Simulation summary

crystal  case  functional  remark  intrinsic coercive field from the path's steepest slope (forward) [MV/cm]  intrinsic coercive field from the path's steepest slope (backward) [MV/cm]
orthorhombic Pca2_1 HfO2 doped with Sn on 6.25% of the cation sites, with uncompensated vacancies on 1.56% of the O sites  fully relaxed, one Hf30Sn2O63 SQS, uniform switching through the tetragonal P4_2/nmc structure  r2SCAN  the same calculation in r2SCAN+rVV10 missed its lab check; the tetragonal structure is distorted; real films switch at far lower fields  15.6  11.5
polar orthorhombic (Pca21) HfO2 with Ca on 3.12% of the cation sites and compensating vacancies on 1.56% of the O sites  (001) film at 0% biaxial strain, one quasi-random Hf31CaO63 cell, uniform polarization reversal through the tetragonal structure  PBEsol  the same calculation in r2SCAN+rVV10 missed its lab check; real films switch at far lower fields  14.4  11.6
V,N-codoped polar orthorhombic HfO2 (Pca2₁) with V on 12.5% of cation sites and N on 6.25% of anion sites  fully relaxed, one Hf28V4O60N4 SQS, uniform switching through the tetragonal P4_2/nmc structure  PBEsol  the same calculation in r2SCAN+rVV10 missed its lab check; the tetragonal structure is distorted; real films switch at far lower fields  36.9  19.6
Lu-substituted polar orthorhombic HfO2 with Lu on 12.5% of cation sites and 3.12% of the O sites vacant to compensate it  fully relaxed, one Hf28Lu4O62 SQS, uniform switching through the tetragonal P4_2/nmc structure  LDA  the same calculation in r2SCAN+rVV10 missed its lab check; the tetragonal structure is distorted; real films switch at far lower fields  11.5  8.5
La,Ge-codoped polar orthorhombic (Pca2_1) Hf0.5Zr0.5O2 with La on 6.25% and Ge on 3.12% of the cation sites and compensating vacancies on 1.56% of the O sites  unstressed, a single quasi-random Zr15Hf14La2GeO63 supercell, uniform P reversal in which polar and spacer layers trade places  PBEsol  the same calculation in r2SCAN+rVV10 missed its lab check; includes an atom's hop to another site; real films switch at far lower fields  16.8  10.5
Mg-Zr co-doped wurtzite GaN with 4.17% Mg and 4.17% Zr on the cation sites  zero stress, single Ga44Mg2Zr2N48 SQS, homogeneous polarization switching via the nonpolar h-BN-like phase  r2SCAN  the same calculation in r2SCAN+rVV10 missed its lab check; real films switch at far lower fields  35.5  34.6
ZrO2:(Y,Ta) in the polar Pca2₁ phase, on 12.5% and 12.5% of cation sites respectively  fully relaxed, one Zr24Y4Ta4O64 SQS, uniform switching through the tetragonal P4_2/nmc structure  LDA  the same calculation in r2SCAN+rVV10 missed its lab check; real films switch at far lower fields  8.7  9.3
Ti-substituted Pca2₁ HfO2, 6.25% of cation sites  (001) film, -3% biaxial strain, Hf30Ti2O64 SQS cell, homogeneous polarization switching with polar and spacer layers interchanged  r²SCAN+rVV10  this method missed its lab check; real films switch at far lower fields  21.9  22.0
Si-substituted Pca2₁ Hf0.5Zr0.5O2, 6.25% of cation sites  (111) thin film, in-plane biaxial strain -1%, one Hf15Zr15Si2O64 quasirandom supercell, homogeneous ferroelectric switching with the path passing through the tetragonal polymorph  PBEsol  the same calculation in r2SCAN+rVV10 missed its lab check; the tetragonal structure is distorted; real films switch at far lower fields  10.4  8.5
hexagonal wurtzite AlN having Be on 6.25% of its cation sites and compensating vacancies on 2.08% of its N sites  zero stress, single Al45Be3N47 SQS, homogeneous polarization switching via the nonpolar h-BN-like phase  PBEsol  the same calculation in r2SCAN+rVV10 missed its lab check; real films switch at far lower fields  24.0  23.8
Pca21-phase ZrO2 with calcium on 3.12% of its cation sites, 1.56% of its O sites vacant to compensate and a further 1.56% vacant without compensation  zero external stress, single Zr31CaO62 SQS cell, concerted ferroelectric switching by O migration across the cation layers via Pbcm  PBEsol  the same calculation in r2SCAN+rVV10 missed its lab check; real films switch at far lower fields  14.2  14.1
B-Lu co-doped wurtzite AlN with 8.33% B and 8.33% Lu on the cation sites  zero stress, single Al40B4Lu4N48 SQS, homogeneous polarization switching via the nonpolar h-BN-like phase  r²SCAN+rVV10  this method missed its lab check; real films switch at far lower fields  29.4  31.7
HfO2:(La,Mo) in the polar Pca2₁ phase, on 12.5% and 6.25% of cation sites respectively  zero external stress, single Hf26La4Mo2O64 SQS cell, concerted ferroelectric switching by O migration across the cation layers via Pbcm  PBEsol  the same calculation in r2SCAN+rVV10 missed its lab check; real films switch at far lower fields  17.4  21.6
Ba-substituted polar orthorhombic HfO2 with Ba on 3.12% of cation sites and 1.56% of the O sites vacant to compensate it  (111) thin film, in-plane biaxial strain +2%, one Hf31BaO63 quasirandom supercell, homogeneous ferroelectric switching with the path passing through the tetragonal polymorph  PBEsol  the same calculation in r2SCAN+rVV10 missed its lab check; the tetragonal structure is no minimum here, so the path may pass by others; real films switch at far lower fields  14.2  7.0
wurtzite GaN with Ti on 18.8% of the cation sites and compensating vacancies on 6.25% of the cation sites  stress-free, one quasi-random Ga36Ti9N48 cell, uniform polarization reversal through the layered hexagonal structure  LDA  the same calculation in r2SCAN+rVV10 missed its lab check; real films switch at far lower fields  27.9  16.9
Hf0.25Zr0.75O2, polar orthorhombic Pca21 structure, O sublattice 1.56% vacant with no charge compensation  unstressed, a single quasi-random Zr24Hf8O63 supercell, uniform P reversal in which polar and spacer layers trade places  LDA  the same calculation in r2SCAN+rVV10 missed its lab check; real films switch at far lower fields  12.8  11.1